Simulation summary

crystal, space group, system, functional, remark, result
AlGa10ZnHf4, P4mm, -, r2SCAN+rVV10, -, G 79 GPa; tensile modulus 193 GPa
BaMgO2, Cmcm, -, r²SCAN, -, magnetic moment 0.00 μ_B/atom
Ga3(BN4O12)(NO2)4(NO3)12, I-4, -, HSE06+D3, -, ΔH_f -0.40 eV atom⁻¹
PbCuSm, P63mc, -, r²SCAN, -, ΔH_f -0.53 eV atom⁻¹
Cu2CdSiTeS3, Cm, (111) surface, "band alignment (HSE06, as a correction to r2SCAN+rVV10)", a learned potential puts a cut that couldn't be used 0.12 J/m² lower, band-edge margin for hydrogen production at pH 7 with the HSE06 hybrid functional 0.06 eV; band-edge overpotential for oxygen evolution χ(O₂) at pH 7 (HSE06) 0.45 eV; HSE06 limiting driving force for water splitting at pH 7 on the most stable surface 0.06 eV
Ga2HgO4, Fd-3m, -, r2SCAN+rVV10, -, V/N 11.6 Å^3/atom
SnZr4S8, R-3m, -, r2SCAN+rVV10, -, magnetic moment 0.00 μ_B/atom
Cu2CdSnSe2S2, C2, -, r2SCAN+rVV10, -, theoretical density 5.36 g cm⁻³; energy relative to competing phases 19 meV/atom; atomization energy per atom 3.54 eV atom⁻¹